SrLa2Y5NiBi6S2 (space group R3m)
functional: r2SCAN+rVV10
volume: 29 Å³ per atom

Y5Si4 (space group Pnma)
functional: DFT-r2SCAN
volume: 23 Å³ per atom

K2Li4O3 (space group I4/mmm)
functional: optB86b-vdW
volume: 11 Å³ per atom

CdBe4Te5 (space group I-4)
functional: r2SCAN+rVV10
volume: 24 Å³ per atom